First-principles data

With MS2, we obtain for trigonal ScGe2SbS5 (space group P3m1) a directionally averaged hole effective mass (harmonic mean) of 0.947 mₑ.